{"formula": "Si at the fcc Cu Σ19(331)[1-10] symmetric tilt grain boundary", "case": "solute concentration at the boundary of 1 atom/1.11 nm²", "xc": "r²SCAN", "remark": "this method missed its lab check", "ΔE_seg for the most stable segregation site, bulk Cu substitutional reference (negative = attractive) [eV]": -0.21}
{"formula": "Pd at the Cu/TiN coincidence phase boundary with (111) planes facing each other and Ti-terminated TiN", "case": "most stable interstitial site that displaces no host atom, one solute atom per 0.66 nm², matched at 4:3 surface cells, rotated by 30°, TiN strained by -2.4% and -2.4%", "xc": "r²SCAN", "remark": "not checked against measurements; an idealized interface, with no sites tried inside the TiN", "impurity segregation energy with respect to the substitutional position in bulk Cu (negative = attractive) [eV]": 1.21}
{"formula": "Bi at the Ta-terminated Cu(111)/B1-TaN(111) coincidence interface", "case": "solute coverage 1 atom per 0.72 nm², 13:9 coincidence cell, 13.9° rotation, TaN strained -2.3% and -2.3%", "xc": "GGA-PBEsol", "remark": "not checked against measurements; an idealized interface, with no sites tried inside the TaN; the partner has distorted", "ΔE_seg for the most stable segregation site, bulk Cu substitutional reference (negative = attractive) [eV]": -0.43}
{"formula": "P at the Cu(111)/Al-terminated wurtzite AlN(0001) coincidence interface", "case": "solute replacing the most open Cu atom, one per 0.72 nm², 13:9 surface-cell coincidence, 13.9° rotation, strain on AlN -2.2% and -2.2%", "xc": "r²SCAN", "remark": "not checked against measurements; an idealized interface, with no sites tried inside the AlN", "impurity segregation energy with respect to the substitutional position in bulk Cu (negative = attractive) [eV]": -0.34}
{"formula": "sodium at the coincidence-lattice interface of copper (111) with the (0001) face of β-phase Si3N4", "case": "lowest-energy interstitial position, area per solute 0.50 nm², commensurate at 9:1 surface cells, twist angle of 0°, in-plane strains of -0.3% and -0.3% in Si3N4", "xc": "r²SCAN", "remark": "not checked against measurements; an idealized interface, with no sites tried inside the Si3N4", "impurity segregation energy with respect to the substitutional position in bulk Cu (negative = attractive) [eV]": -0.31}
{"formula": "In at the Cu(111)/C-terminated 3C-SiC(-1-1-1) coincidence interface", "case": "solute at the most compressed of the Cu sites, 0.72 nm² of interface per solute, matching 13:9 surface unit cells, rotated 13.9°, SiC at -1.4% and -1.4% strain", "xc": "r²SCAN", "remark": "not checked against measurements; an idealized interface, with no sites tried inside the SiC", "impurity segregation energy with respect to the substitutional position in bulk Cu (negative = attractive) [eV]": -0.12}